Simulation summary

Formula & Symmetry & Functional & r2SCAN refractive index & Birefringence Δn (r2SCAN) \\
\hline
Bi2O2S & Pnma & r2SCAN, on the structure from r2SCAN+D4, of the electrons alone & 3.070 & 0.283 \\